Relaxed structures from a DFT study of Zr in place of Hf at the 180° domain wall on (010) in polar orthorhombic (Pca21) Hf0.5Zr0.5O2

They can include metastable forms and reference structures, such as a clean host or a free molecule. Learned potentials proposed many of the starting structures, and made any amorphous part.

The defect with the wall at one place (Hf43O176Zr45), relaxed in r2SCAN+rVV10:
264
Lattice="5.1317 5.1459 0 -5.1317 5.1459 0 -0.1282 0.0544 54.5146" pbc="T T T"
O -1.268 3.982 -0.004
O 3.863 3.982 -0.005
O -3.853 6.202 0.006
O 1.279 6.202 0.006
Hf 0.051 2.506 1.174
Zr -2.478 5.225 1.195
Zr 2.654 5.225 1.196
Hf 0.051 7.652 1.174
O -0.75 0.787 2.208
O 1.813 1.906 2.17
O -0.75 5.933 2.208
O 1.814 7.052 2.169
O -0.875 3.398 2.731
O -0.876 8.544 2.73
O -3.442 4.442 2.778
O 1.69 4.442 2.778
Zr -2.604 2.741 3.809
Zr 2.528 2.741 3.809
Hf -0.039 5.02 3.826
Hf -0.039 10.165 3.826
O -1.294 1.4 4.772
O -3.876 6.368 4.768
O 1.256 6.368 4.768
O -1.294 6.546 4.772
O 1.258 3.807 5.166
O -1.29 3.958 5.163
O 3.842 3.958 5.163
O 1.258 8.953 5.166
Hf -0.021 2.436 6.114
Zr -2.586 5.326 6.121
Zr 2.546 5.326 6.121
Hf -0.021 7.582 6.114
O -0.721 0.718 7.096
O 1.834 1.944 7.071
O -0.72 5.864 7.096
O 1.834 7.09 7.071
O -0.724 3.291 7.79
O -3.301 4.516 7.816
O 1.831 4.517 7.816
O -0.724 8.437 7.79
Zr -2.59 2.754 8.767
Zr 2.542 2.755 8.767
Hf -0.024 5.007 8.775
Hf -0.024 10.153 8.774
O -1.294 1.382 9.717
O -3.877 6.384 9.714
O 1.255 6.384 9.714
O -1.294 6.528 9.717
O 1.254 3.803 10.122
O -1.295 3.964 10.12
O 3.837 3.964 10.12
O 1.254 8.949 10.122
Hf -0.036 2.443 11.061
Zr -2.6 5.32 11.072
Zr 2.532 5.32 11.072
Hf -0.036 7.589 11.061
O 1.745 1.896 12.071
O -0.816 5.928 12.111
O 4.315 5.928 12.11
O 1.745 7.041 12.072
O -0.737 3.34 12.702
O -3.312 4.481 12.73
O 1.819 4.481 12.73
O -0.737 8.486 12.702
Zr -2.519 2.7 13.697
Zr 2.612 2.7 13.697
Hf 0.034 5.056 13.712
Hf 0.034 10.201 13.712
O -1.203 1.467 14.805
O -3.784 6.293 14.792
O 1.348 6.293 14.793
O -1.203 6.613 14.805
O 1.255 3.661 14.962
O -1.297 4.092 14.969
O 3.834 4.092 14.97
O 1.255 8.807 14.962
Hf -0.063 2.582 16.123
Zr -2.632 5.185 16.121
Zr 2.5 5.185 16.121
Hf -0.063 7.728 16.123
O 1.219 1.542 17.363
O -1.331 3.615 17.37
O -3.915 4.152 17.365
O 1.217 4.152 17.366
O -1.335 6.224 17.372
O 3.797 6.224 17.372
O 1.219 6.688 17.364
O -1.331 8.761 17.37
Hf -0.052 0.038 18.612
Hf -0.052 5.184 18.612
Zr -2.615 7.728 18.614
Zr 2.517 7.728 18.615
O 1.181 3.675 19.766
O -1.37 4.106 19.773
O 3.761 4.106 19.773
O 1.181 8.821 19.766
O -1.463 1.473 19.943
O -4.044 6.3 19.93
O 1.087 6.3 19.931
O -1.463 6.619 19.943
Hf -0.149 2.711 21.024
Zr -2.728 5.067 21.038
Zr 2.404 5.067 21.038
Hf -0.149 7.857 21.024
O -1.937 3.284 22.004
O 3.195 3.284 22.004
O 0.619 4.428 22.032
O 0.619 9.574 22.032
O 0.7 1.84 22.627
O 0.699 6.986 22.627
O -1.862 5.87 22.665
O 3.27 5.87 22.665
Hf -0.078 0.179 23.675
Hf -0.078 5.325 23.675
Zr -2.646 7.591 23.664
Zr 2.486 7.591 23.664
O 1.181 3.804 24.613
O -1.368 3.961 24.61
O 3.764 3.961 24.61
O 1.181 8.95 24.613
O -1.369 1.379 25.023
O -3.952 6.387 25.02
O 1.18 6.387 25.02
O -1.369 6.525 25.023
Hf -0.091 2.761 25.959
Zr -2.657 5.01 25.967
Zr 2.474 5.01 25.966
Hf -0.091 7.907 25.96
O -1.961 3.241 26.908
O 0.593 4.485 26.933
O -1.961 8.387 26.908
O 0.593 9.631 26.933
O 0.601 1.91 27.646
O 0.601 7.056 27.646
O -1.953 5.816 27.671
O 3.178 5.816 27.671
Hf -0.083 0.192 28.624
Hf -0.083 5.338 28.624
Zr -2.649 7.578 28.615
Zr 2.483 7.578 28.616
O 1.189 3.822 29.543
O -1.361 3.943 29.54
O 3.771 3.943 29.539
O 1.189 8.968 29.543
O -1.361 1.369 29.98
O -3.943 6.396 29.977
O 1.188 6.396 29.977
O -1.361 6.515 29.98
Hf -0.084 2.766 30.896
Zr -2.65 5.005 30.904
Zr 2.482 5.004 30.904
Hf -0.084 7.912 30.896
O -1.965 3.237 31.842
O -1.964 8.383 31.841
O 0.591 4.489 31.868
O 0.59 9.636 31.867
O 0.59 1.916 32.591
O -1.963 5.81 32.616
O 3.169 5.809 32.617
O 0.592 7.061 32.59
Hf -0.083 0.193 33.563
Hf -0.083 5.34 33.561
Zr -2.65 7.577 33.554
Zr 2.483 7.576 33.554
O 1.189 3.824 34.48
O -1.359 3.94 34.475
O 3.771 3.939 34.477
O 1.19 8.969 34.477
O -1.361 1.366 34.922
O -3.942 6.397 34.917
O 1.188 6.397 34.917
O -1.361 6.514 34.919
Hf -0.084 2.767 35.833
Zr -2.646 5.002 35.841
Zr 2.48 5.002 35.842
Hf -0.084 7.91 35.832
O -1.963 3.238 36.782
O 0.586 4.493 36.804
O -1.958 8.388 36.786
O 0.597 9.636 36.796
O 0.593 1.922 37.528
O 0.579 7.069 37.535
O -1.971 5.809 37.558
O 3.145 5.812 37.558
Zr -0.083 0.186 38.5
Hf -0.087 5.339 38.502
Zr -2.651 7.577 38.498
Zr 2.478 7.576 38.497
O 1.184 3.824 39.421
O -1.364 3.941 39.419
O 3.761 3.936 39.428
O 1.19 8.961 39.432
O -1.37 1.372 39.866
O -3.942 6.402 39.865
O 1.183 6.394 39.858
O -1.364 6.511 39.863
Hf -0.087 2.766 40.778
Zr -2.652 5.003 40.788
Zr 2.476 5.004 40.787
Hf -0.089 7.908 40.781
O -1.964 3.239 41.728
O -1.967 8.383 41.728
O 0.586 9.634 41.749
O 0.587 4.487 41.75
O 0.586 1.915 42.474
O -1.966 5.81 42.499
O 3.164 5.809 42.499
O 0.588 7.06 42.474
Hf -0.088 0.191 43.444
Hf -0.088 5.337 43.446
Zr -2.655 7.577 43.438
Zr 2.479 7.577 43.438
O 1.184 3.822 44.365
O -1.365 3.942 44.364
O 3.766 3.942 44.363
O 1.184 8.968 44.364
O -1.365 1.37 44.801
O -3.948 6.393 44.798
O 1.185 6.394 44.799
O -1.365 6.515 44.801
Hf -0.086 2.763 45.719
Zr -2.653 5.005 45.727
Zr 2.479 5.005 45.726
Hf -0.086 7.909 45.718
O -1.954 3.243 46.674
O 0.601 4.479 46.699
O -1.954 8.389 46.673
O 0.601 9.625 46.699
O 0.59 1.908 47.407
O -1.964 5.815 47.432
O 3.168 5.815 47.432
O 0.59 7.054 47.406
Hf -0.099 0.184 48.381
Hf -0.099 5.33 48.381
Zr -2.665 7.583 48.374
Zr 2.466 7.583 48.375
O 1.171 3.808 49.331
O -1.377 3.956 49.328
O 3.754 3.956 49.328
O 1.171 8.954 49.33
O -1.374 1.397 49.728
O -3.956 6.365 49.723
O 1.176 6.365 49.723
O -1.374 6.542 49.728
Hf -0.079 2.745 50.669
Zr -2.646 5.023 50.686
Zr 2.486 5.023 50.686
Hf -0.079 7.891 50.669
O -1.803 3.325 51.719
O -1.803 8.471 51.719
O -4.37 4.364 51.767
O 0.762 4.363 51.768
O 0.633 1.829 52.285
O -1.93 5.861 52.324
O 3.202 5.861 52.323
O 0.633 6.975 52.285
Hf -0.17 0.112 53.321
Hf -0.17 5.258 53.321
Zr -2.774 7.686 53.299
Zr 2.358 7.686 53.299
O -1.399 1.563 54.488
O 1.15 3.782 54.501
O -1.399 6.709 54.488
O 1.15 8.928 54.5

The defect with the wall at one place (Hf43O176Zr45), relaxed in r2SCAN+rVV10:
264
Lattice="5.1317 5.1459 0 -5.1317 5.1459 0 -0.1282 0.0544 54.5146" pbc="T T T"
O -1.311 3.982 0.002
O 3.821 3.982 0.002
O -3.895 6.202 0.012
O 1.236 6.202 0.012
Hf 0.008 2.506 1.179
Zr -2.52 5.225 1.201
Zr 2.612 5.225 1.201
Hf 0.008 7.652 1.179
O 1.771 1.907 2.175
O -0.792 5.933 2.214
O 4.34 5.933 2.213
O 1.771 7.053 2.175
O -0.918 3.398 2.737
O -0.918 8.544 2.736
O -3.485 4.443 2.784
O 1.647 4.443 2.784
Zr -2.647 2.742 3.814
Zr 2.485 2.743 3.814
Hf -0.082 5.019 3.832
Hf -0.082 10.165 3.832
O -1.338 1.399 4.777
O -3.92 6.369 4.772
O 1.212 6.37 4.772
O -1.338 6.545 4.777
O 1.215 3.81 5.173
O -1.333 3.957 5.17
O 3.799 3.957 5.17
O 1.215 8.956 5.173
Hf -0.063 2.434 6.119
Zr -2.629 5.328 6.125
Zr 2.503 5.328 6.125
Hf -0.063 7.58 6.119
O 1.802 1.95 7.069
O -0.752 5.857 7.094
O 4.379 5.857 7.094
O 1.802 7.096 7.069
O -0.763 3.286 7.801
O -3.341 4.522 7.826
O 1.792 4.522 7.826
O -0.763 8.432 7.801
Zr -2.641 2.761 8.773
Zr 2.491 2.761 8.773
Hf -0.076 5.002 8.782
Hf -0.076 10.148 8.781
O 1.203 1.25 9.698
O -1.347 1.372 9.701
O 1.203 6.396 9.699
O -1.347 6.518 9.701
O 1.204 3.824 10.138
O -1.346 3.944 10.135
O 3.786 3.944 10.135
O 1.203 8.97 10.137
Hf -0.074 2.428 11.055
Zr -2.64 5.335 11.062
Zr 2.492 5.335 11.062
Hf -0.074 7.574 11.054
O 1.806 1.957 12
O -0.749 5.851 12.026
O 4.384 5.85 12.025
O 1.806 7.103 12
O -0.75 3.278 12.749
O -0.749 8.424 12.75
O -3.327 4.53 12.775
O 1.805 4.53 12.775
Zr -2.642 2.763 13.713
Zr 2.491 2.763 13.712
Hf -0.076 5 13.719
Hf -0.076 10.147 13.722
O 1.201 1.254 14.635
O -1.349 1.369 14.635
O 1.201 6.399 14.633
O -1.348 6.514 14.638
O 1.202 3.825 15.078
O -1.347 3.941 15.075
O 3.783 3.942 15.076
O 1.202 8.973 15.08
Hf -0.076 2.43 15.99
Zr -2.639 5.337 16
Zr 2.486 5.336 15.998
Hf -0.075 7.572 15.992
O 1.799 1.951 16.944
O 1.804 7.101 16.94
O -0.745 5.846 16.961
O 4.376 5.849 16.955
O -0.739 3.271 17.692
O -3.306 4.526 17.715
O 1.812 4.529 17.716
O -0.751 8.415 17.687
Zr -2.637 2.762 18.655
Zr 2.493 2.76 18.656
Hf -0.071 5 18.66
Zr -0.075 10.152 18.657
O -1.348 1.379 19.592
O -3.919 6.401 19.588
O 1.206 6.396 19.579
O -1.342 6.516 19.58
O 1.206 3.825 20.019
O -1.341 3.947 20.015
O 3.784 3.938 20.022
O 1.212 8.965 20.024
Hf -0.071 2.432 20.941
Zr -2.635 5.333 20.946
Zr 2.493 5.335 20.947
Hf -0.072 7.574 20.936
O 1.799 1.952 21.893
O -0.756 5.857 21.915
O 4.377 5.856 21.915
O 1.796 7.095 21.893
O -0.75 3.283 22.628
O -0.747 8.428 22.629
O -3.326 4.525 22.654
O 1.804 4.525 22.654
Zr -2.631 2.757 23.596
Zr 2.503 2.757 23.596
Hf -0.064 5.006 23.602
Hf -0.064 10.152 23.601
O -1.335 1.38 24.541
O -3.918 6.387 24.54
O 1.213 6.387 24.54
O -1.335 6.526 24.542
O -1.337 3.963 24.949
O 3.795 3.963 24.949
O 1.213 3.806 24.952
O 1.213 8.952 24.952
Hf -0.077 2.443 25.887
Zr -2.642 5.322 25.898
Zr 2.49 5.322 25.898
Hf -0.077 7.589 25.887
O 1.705 1.897 26.897
O -0.856 5.928 26.936
O 4.276 5.928 26.936
O 1.705 7.043 26.897
O -0.775 3.339 27.53
O -0.775 8.485 27.53
O -3.351 4.483 27.558
O 1.781 4.483 27.558
Zr -2.559 2.701 28.524
Zr 2.572 2.701 28.524
Hf -0.006 5.056 28.538
Hf -0.006 10.202 28.538
O -1.243 1.467 29.631
O -3.824 6.294 29.619
O 1.307 6.294 29.619
O -1.243 6.613 29.632
O 1.215 3.661 29.789
O -1.337 4.092 29.797
O 3.795 4.092 29.797
O 1.215 8.807 29.789
Hf -0.103 2.583 30.95
Zr -2.673 5.185 30.947
Zr 2.459 5.185 30.947
Hf -0.103 7.729 30.95
O 1.177 1.542 32.19
O -1.372 3.614 32.197
O -3.956 4.151 32.192
O 1.176 4.151 32.192
O -1.376 6.224 32.199
O 3.756 6.224 32.199
O 1.178 6.688 32.19
O -1.371 8.76 32.197
Hf -0.094 5.183 33.438
Hf 5.037 5.183 33.438
Zr -2.656 7.727 33.441
Zr 2.475 7.727 33.441
O 1.14 3.673 34.592
O -1.412 4.105 34.6
O 3.72 4.105 34.6
O 1.139 8.819 34.592
O -1.506 1.472 34.77
O -4.087 6.299 34.757
O 1.045 6.299 34.757
O -1.506 6.618 34.77
Hf -0.192 2.71 35.85
Hf -0.192 7.856 35.85
Zr -2.771 5.065 35.864
Zr 2.361 5.065 35.864
O -1.98 3.283 36.831
O -1.979 8.429 36.831
O 0.577 4.427 36.859
O 0.577 9.573 36.859
O 0.656 1.838 37.453
O -1.905 5.868 37.492
O 3.227 5.868 37.492
O 0.656 6.984 37.453
Hf -0.122 0.177 38.501
Hf -0.122 5.323 38.501
Zr -2.689 7.59 38.49
Zr 2.442 7.59 38.49
O 1.138 3.803 39.44
O -1.412 3.96 39.437
O 3.72 3.96 39.437
O 1.138 8.949 39.44
O -1.413 1.378 39.85
O -3.996 6.385 39.847
O 1.136 6.385 39.847
O -1.413 6.524 39.85
Hf -0.135 2.76 40.786
Zr -2.701 5.008 40.793
Zr 2.43 5.008 40.793
Hf -0.135 7.906 40.786
O -2.004 3.24 41.736
O -2.004 8.386 41.736
O 0.55 4.482 41.761
O 0.55 9.628 41.761
O 0.556 1.908 42.472
O -1.998 5.814 42.497
O 3.133 5.814 42.497
O 0.556 7.054 42.472
Hf -0.129 0.19 43.45
Hf -0.129 5.336 43.449
Zr -2.695 7.578 43.442
Zr 2.437 7.578 43.441
O 1.142 3.82 44.372
O -1.407 3.943 44.37
O 3.724 3.943 44.369
O 1.142 8.966 44.372
O -1.407 1.371 44.805
O -3.989 6.392 44.803
O 1.142 6.392 44.803
O -1.407 6.516 44.805
Hf -0.128 2.762 45.724
Zr -2.695 5.005 45.732
Zr 2.437 5.005 45.732
Hf -0.128 7.908 45.724
O -1.994 3.244 46.68
O 0.56 4.478 46.706
O -1.994 8.39 46.68
O 0.56 9.624 46.706
O 0.55 1.907 47.411
O -2.004 5.815 47.437
O 3.127 5.815 47.437
O 0.55 7.053 47.411
Hf -0.14 0.184 48.387
Hf -0.14 5.33 48.387
Zr -2.707 7.583 48.38
Zr 2.425 7.583 48.38
O 1.129 3.808 49.337
O -1.419 3.956 49.334
O 3.713 3.956 49.334
O 1.129 8.954 49.336
O -1.416 1.396 49.734
O -3.998 6.365 49.729
O 1.134 6.365 49.729
O -1.416 6.542 49.734
Hf -0.121 2.745 50.674
Zr -2.688 5.023 50.692
Zr 2.444 5.023 50.691
Hf -0.121 7.891 50.674
O -1.847 3.324 51.724
O -1.846 8.47 51.725
O -4.413 4.364 51.772
O 0.718 4.364 51.772
O 0.59 1.83 52.291
O -1.973 5.859 52.33
O 3.158 5.859 52.33
O 0.59 6.976 52.291
Zr 2.316 2.54 53.304
Hf -0.212 5.258 53.326
Hf 4.919 5.258 53.326
Zr 2.316 7.686 53.304
O -1.441 1.563 54.493
O 1.107 3.783 54.505
O -1.441 6.709 54.494
O 1.107 8.928 54.505

The defect with the wall at one place (Hf43O176Zr45), relaxed in r2SCAN+rVV10:
264
Lattice="5.1317 5.1459 0 -5.1317 5.1459 0 -0.1282 0.0544 54.5146" pbc="T T T"
O -3.852 6.202 0.003
O 1.279 6.202 0.003
Hf 0.052 2.507 1.171
Zr -2.477 5.226 1.192
Zr 2.655 5.226 1.193
Hf 0.052 7.653 1.171
O -0.748 0.787 2.205
O 1.815 1.907 2.167
O -0.748 5.933 2.205
O 1.815 7.053 2.167
O -0.873 3.397 2.729
O -0.873 8.543 2.729
O -3.439 4.443 2.776
O 1.692 4.444 2.776
Zr -2.601 2.742 3.806
Zr 2.53 2.742 3.806
Hf -0.037 5.02 3.823
Hf -0.037 10.166 3.823
O -1.291 1.4 4.77
O -3.874 6.368 4.766
O 1.258 6.368 4.766
O -1.291 6.546 4.77
O 1.26 3.808 5.163
O -1.287 3.959 5.161
O 3.844 3.959 5.161
O 1.26 8.954 5.163
Hf -0.019 2.436 6.111
Zr -2.584 5.327 6.118
Zr 2.548 5.327 6.118
Hf -0.019 7.582 6.111
O -0.719 0.718 7.094
O 1.836 1.944 7.069
O -0.718 5.864 7.094
O 1.836 7.09 7.069
O -0.721 3.292 7.788
O -3.298 4.517 7.813
O 1.834 4.517 7.814
O -0.722 8.438 7.788
Zr -2.587 2.755 8.764
Zr 2.545 2.755 8.764
Hf -0.021 5.008 8.772
Hf -0.022 10.154 8.772
O -1.291 1.383 9.715
O -3.874 6.384 9.712
O 1.258 6.384 9.712
O -1.291 6.529 9.715
O 1.258 3.803 10.12
O -1.292 3.964 10.117
O 3.84 3.964 10.118
O 1.258 8.949 10.12
Hf -0.032 2.443 11.058
Zr -2.597 5.32 11.069
Zr 2.535 5.32 11.069
Hf -0.032 7.589 11.058
O 1.748 1.895 12.07
O -0.814 5.929 12.109
O 4.318 5.929 12.109
O 1.748 7.041 12.07
O -0.733 3.34 12.7
O -3.308 4.481 12.727
O 1.823 4.481 12.728
O -0.733 8.486 12.7
Zr -2.515 2.7 13.694
Zr 2.617 2.7 13.694
Hf 0.038 5.056 13.709
Hf 0.038 10.202 13.709
O -1.199 1.467 14.804
O -3.78 6.294 14.79
O 1.352 6.294 14.791
O -1.199 6.613 14.804
O 1.26 3.661 14.96
O -1.292 4.092 14.967
O 3.84 4.092 14.967
O 1.26 8.807 14.959
Hf -0.058 2.582 16.12
Zr -2.627 5.185 16.118
Zr 2.506 5.186 16.118
Hf -0.057 7.729 16.121
O 1.223 1.542 17.361
O -1.325 3.615 17.368
O -3.91 4.152 17.362
O 1.223 4.151 17.364
O -1.331 6.224 17.372
O 3.801 6.224 17.371
O 1.223 6.688 17.362
O -1.325 8.761 17.368
Hf -0.047 0.038 18.61
Hf -0.046 5.185 18.608
Zr -2.611 7.728 18.611
Zr 2.521 7.728 18.612
O 1.187 3.676 19.765
O -1.365 4.107 19.769
O 3.766 4.106 19.771
O 1.187 8.822 19.762
O -1.461 1.474 19.943
O -4.041 6.301 19.928
O 1.089 6.302 19.929
O -1.461 6.621 19.944
Hf -0.148 2.716 21.022
Zr -2.719 5.069 21.033
Zr 2.406 5.066 21.034
Hf -0.146 7.858 21.02
O -1.933 3.289 22.006
O 3.207 3.294 22.012
O 0.62 4.436 22.03
O 0.63 9.579 22.023
O 0.705 1.85 22.622
O 0.689 6.995 22.632
O -1.867 5.872 22.668
O 3.253 5.879 22.665
Zr -0.08 0.173 23.671
Hf -0.082 5.326 23.676
Zr -2.648 7.595 23.667
Zr 2.482 7.595 23.666
O 1.175 3.806 24.615
O -1.372 3.965 24.614
O 3.753 3.959 24.624
O 1.182 8.943 24.627
O -1.38 1.386 25.031
O -3.953 6.393 25.027
O 1.173 6.386 25.022
O -1.374 6.526 25.026
Hf -0.096 2.763 25.963
Zr -2.662 5.011 25.973
Zr 2.467 5.012 25.973
Hf -0.097 7.906 25.967
O -1.964 3.245 26.916
O 0.588 4.486 26.939
O -1.966 8.389 26.918
O 0.588 9.632 26.939
O 0.595 1.911 27.652
O -1.957 5.817 27.677
O 3.173 5.817 27.677
O 0.597 7.056 27.652
Hf -0.088 0.193 28.629
Hf -0.088 5.338 28.63
Zr -2.654 7.579 28.622
Zr 2.479 7.58 28.622
O 1.183 3.823 29.549
O -1.366 3.944 29.547
O 3.766 3.944 29.547
O 1.184 8.969 29.549
O -1.367 1.37 29.986
O -3.949 6.397 29.984
O 1.183 6.397 29.984
O -1.366 6.516 29.986
Hf -0.089 2.766 30.903
Zr -2.655 5.005 30.91
Zr 2.477 5.005 30.91
Hf -0.089 7.913 30.902
O -1.969 3.238 31.848
O -1.968 8.384 31.849
O 0.586 4.489 31.874
O 0.586 9.635 31.874
O 0.586 1.917 32.597
O -1.968 5.811 32.623
O 3.164 5.811 32.623
O 0.586 7.062 32.597
Hf -0.088 0.194 33.568
Hf -0.088 5.34 33.568
Zr -2.654 7.577 33.56
Zr 2.478 7.577 33.56
O 1.185 3.825 34.486
O -1.365 3.941 34.483
O 3.767 3.941 34.483
O 1.185 8.971 34.486
O -1.365 1.368 34.926
O -3.947 6.398 34.923
O 1.184 6.398 34.923
O -1.365 6.514 34.926
Hf -0.088 2.767 35.84
Zr -2.654 5.004 35.847
Zr 2.478 5.004 35.847
Hf -0.088 7.912 35.84
O -1.968 3.237 36.785
O 0.586 4.489 36.811
O -1.968 8.383 36.786
O 0.586 9.635 36.811
O 0.585 1.917 37.536
O 0.585 7.063 37.536
O -1.969 5.809 37.561
O 3.163 5.809 37.561
Hf -0.088 0.193 38.506
Hf -0.087 5.339 38.506
Zr -2.653 7.577 38.498
Zr 2.478 7.577 38.498
O 1.185 3.824 39.423
O -1.364 3.941 39.42
O 3.767 3.941 39.42
O 1.185 8.97 39.423
O -1.365 1.368 39.864
O -3.947 6.397 39.861
O 1.185 6.397 39.86
O -1.365 6.514 39.864
Hf -0.087 2.766 40.777
Zr -2.653 5.004 40.785
Zr 2.479 5.004 40.785
Hf -0.087 7.912 40.777
O -1.967 3.237 41.724
O 0.587 4.488 41.749
O -1.967 8.383 41.724
O 0.587 9.634 41.749
O 0.586 1.916 42.472
O -1.968 5.809 42.498
O 3.164 5.809 42.498
O 0.586 7.061 42.472
Hf -0.088 0.192 43.443
Hf -0.088 5.338 43.443
Zr -2.654 7.577 43.435
Zr 2.478 7.577 43.435
O 1.184 3.822 44.363
O -1.365 3.942 44.361
O 3.766 3.942 44.361
O 1.184 8.968 44.363
O -1.365 1.37 44.8
O -3.947 6.394 44.797
O 1.184 6.394 44.797
O -1.365 6.516 44.8
Hf -0.086 2.764 45.716
Zr -2.652 5.005 45.724
Zr 2.479 5.005 45.724
Hf -0.086 7.909 45.716
O -1.953 3.244 46.672
O -4.53 4.479 46.697
O 0.602 4.479 46.697
O -1.953 8.39 46.672
O 0.591 1.909 47.404
O -1.963 5.815 47.43
O 3.168 5.815 47.43
O 0.591 7.055 47.404
Hf -0.098 0.185 48.379
Hf -0.098 5.331 48.379
Zr -2.665 7.584 48.372
Zr 2.467 7.584 48.372
O 1.171 3.809 49.328
O -1.377 3.956 49.326
O 3.755 3.956 49.326
O 1.171 8.955 49.328
O -1.373 1.397 49.725
O -3.955 6.365 49.721
O 1.177 6.365 49.721
O -1.373 6.543 49.726
Hf -0.078 2.745 50.666
Zr -2.645 5.023 50.684
Zr 2.487 5.023 50.684
Hf -0.078 7.891 50.666
O -1.801 3.326 51.718
O -1.801 8.472 51.718
O -4.367 4.362 51.766
O 0.765 4.362 51.766
O 0.635 1.829 52.282
O -1.929 5.861 52.321
O 3.203 5.861 52.321
O 0.635 6.975 52.282
Hf -0.169 0.112 53.318
Hf -0.169 5.258 53.318
Zr -2.773 7.687 53.296
Zr 2.359 7.687 53.296
O -1.398 1.564 54.485
O 1.151 3.783 54.498
O -1.396 4.037 54.508
O 3.736 4.037 54.508
O -1.398 6.71 54.485
O 1.151 8.929 54.498
